{"formula": "Ni3B", "sg": "Cmcm", "case": "(100) surface, 4.1 Å film", "xc": "PBEsol", "N(E) within ~0.2 eV of EF [states/eV per atom]": 1.307}
{"formula": "RuV2Ta", "sg": "F-43m", "xc": "LDA", "N(E) within ~0.2 eV of EF [states/eV per atom]": 0.644, "mean magnitude of the group velocity on the Fermi surface [10⁵ m/s]": 4.394}